Calculated properties

Q: What does DFT (r2SCAN) give for a neutral vacant zinc site (Va_Zn) (site 7 of 7) in Zn₇Se₅Te₂ (space group R3m) (42 atoms per supercell, pure elements as reference)?
A: The formation energy E_f is 3.5 eV.

Q: What does hybrid DFT (HSE06) give for a neutral vacant antimony site (Va_Sb) (site 3 of 5) in Al₆AsSb₅ (space group Cm) (48 atoms per supercell, pure elements as reference) (remark: doubtful: it includes the strain energy of another functional's geometry)?
A: The formation energy E_f is 4.1 eV.

Task: estimate the WC result for neutral antisite sulfur on the mercury sublattice (S_Hg) (site 1 of 3) in ZnHgS₂ (space group Pm) (24 atoms per supercell, pure elements as reference).
Answer: formation energy E_f 1.5 eV

Q: What does MACE-MPA-0 (machine-learned potential) give for a neutral vacant chlorine site (Va_Cl) in AgCs₂Cl (space group Cmcm) (40 atoms per supercell, pure elements as reference)?
A: The formation energy E_f is 4.3 eV.

Task: estimate the DFT (PBEsol) result for neutral antisite zinc on the zirconium sublattice (Zn_Zr) (site 2 of 3) in Zn₆Zr₅Y (space group Immm) (24 atoms per supercell, pure elements as reference).
Answer: formation energy E_f 0.9 eV

Q: What does hybrid DFT (HSE06) give for neutral antisite iron on the boron sublattice (Fe_B) (site 1 of 3) in FeHfB₄ (space group Cmmm) (24 atoms per supercell, pure elements as reference) (remark: doubtful: it includes the strain energy of another functional's geometry)?
A: The formation energy E_f is 4.8 eV.

Q: What does hybrid DFT (HSE06) give for a neutral interstitial helium atom (Heᵢ) in Ni₂Nb₂GeSi (space group P4mm) (24 atoms per supercell, pure elements as reference) (remark: doubtful: it includes the strain energy of another functional's geometry)?
A: The formation energy E_f is 4.1 eV.

Task: estimate the DFT (PBEsol) result for neutral antisite magnesium on the silver sublattice (Mg_Ag) in Ag₂MgGeTe₄ (space group I4̄2m) (32 atoms per supercell, pure elements as reference).
Answer: formation energy E_f -1.1 eV

Task: estimate the r2SCAN+D3(BJ)-ATM result for neutral antisite magnesium on the yttrium sublattice (Mg_Y) in Cu₂Y₂Mg (space group P4/mbm) (30 atoms per supercell, pure elements as reference).
Answer: formation energy E_f 0.7 eV

Task: estimate the DFT (LDA) result for a neutral vacant nitrogen site (Va_N) (site 6 of 8) in Al₆InScN₈ (space group P3m1) (64 atoms per supercell, pure elements as reference) (remark: doubtful: it includes the strain energy of another functional's geometry).
Answer: formation energy E_f 5.7 eV

Q: What does DFT (PBEsol) give for a neutral Ag vacancy in Ni4AgAl5 (space group P4/mmm) (40-atom cell, from the pure elements)?
A: The formation energy E_f is 0.6 eV.

Task: estimate the DFT (PBEsol) result for a neutral vacant silicon site (Va_Si) in Sc₃Si₂ (space group P4/mbm) (30-atom host supercell, Sc-rich regime).
Answer: formation energy E_f 0.7 eV

Q: What does PET-OMat-S (machine-learned potential) give for neutral antisite antimony on the indium sublattice (Sb_In) (site 1 of 3) in In₅As₂Sb₃ (space group C2/m) (30 atoms per supercell, pure elements as reference)?
A: The formation energy E_f is 0.1 eV.

Q: What does DFT (r2SCAN) give for neutral antisite cadmium on the mercury sublattice (Cd_Hg) (site 1 of 2) in ZnHg₂CdTe₄ (space group P1) (32 atoms per supercell, pure elements as reference)?
A: The formation energy E_f is -0.7 eV.

Task: estimate the r2SCAN+D3(BJ)-ATM result for a neutral vacant phosphorus site (Va_P) (site 4 of 6) in AlIn₆P₆Sb (space group R3m) (42 atoms per supercell, pure elements as reference) (remark: doubtful: it includes the strain energy of another functional's geometry).
Answer: formation energy E_f 3.2 eV

Q: What does DFT (PBEsol) give for a neutral vacant oxygen site (Va_O) (site 4 of 4) in NbHf₂VO₈ (space group Cmm2) (24 atoms per supercell, pure elements as reference)?
A: The formation energy E_f is 5.9 eV.

Q: What does PET-OMat-S (machine-learned potential) give for a neutral vacant gallium site (Va_Ga) (site 1 of 6) in Ga₆P₃AsSb₂ (space group P3m1) (36 atoms per supercell, pure elements as reference)?
A: The formation energy E_f is 2.1 eV.

Task: estimate the r2SCAN+SOC result for neutral antisite platinum on the gallium sublattice (Pt_Ga) in GaPtCa (space group P6̄m2) (36 atoms per supercell, pure elements as reference).
Answer: formation energy E_f 0.2 eV

Q: What does hybrid DFT (HSE06) give for a neutral Si-on-Ir antisite in LaIrSiP (space group P4/nmm) (32-atom cell, from the pure elements) (remark: doubtful: it includes the strain energy of another functional's geometry)?
A: The formation energy E_f is 2.8 eV.

Task: estimate the PET-OMat-S (machine-learned potential) result for a neutral interstitial hydrogen atom (Hᵢ) in Sn₈Si₇C (space group Cm) (48 atoms per supercell, pure elements as reference).
Answer: formation energy E_f 0.8 eV

Task: estimate the DFT (LDA) result for a neutral Sc vacancy in MgScGa (space group P31m) (27-atom cell, from the pure elements) (remark: doubtful: it includes the strain energy of another functional's geometry).
Answer: formation energy E_f 2.8 eV

Task: estimate the r2SCAN+rVV10 result for neutral antisite zinc on the hafnium sublattice (Zn_Hf) in HfZnN₂ (space group I4̄2d) (32 atoms per supercell, pure elements as reference) (remark: doubtful: it includes the strain energy of another functional's geometry).
Answer: formation energy E_f 7.2 eV

Task: estimate the optPBE-vdW result for a neutral vacant mercury site (Va_Hg) (site 2 of 2) in Zn₅Hg₃Te₈ (space group Cm) (32 atoms per supercell, pure elements as reference) (remark: doubtful: it includes the strain energy of another functional's geometry).
Answer: formation energy E_f 0.8 eV

Task: estimate the hybrid DFT (HSE06) result for a neutral vacant tin site (Va_Sn) in Sn₃Sc₅ (space group P6₃/mcm) (32-atom host supercell, Sn-rich regime) (remark: doubtful: it includes the strain energy of another functional's geometry).
Answer: formation energy E_f 3.6 eV